DFT results

Crystal & Case & Theory & Remark & Harmonic frequency [cm⁻¹] \\
\hline
low quartz (silica) & defect pair of a Mg atom occupying a Si lattice site and a B atom occupying a Si lattice site (MgSi–BSi), charge 0, C1 symmetry, local vibrational mode: the highest of 4 & RPBE at r2SCAN's lattice & its lab check passed, but had no case like this & 1346 \\